Calculated properties

diffusion of the Al vacancy along the Σ5 (310)[001] symmetric tilt grain boundary in L12 Al3Sc | DFT-PBEsol (remark: not checked against measurements) | segregation energy from the same defect in bulk Al3Sc (negative if bound) -1.08 eV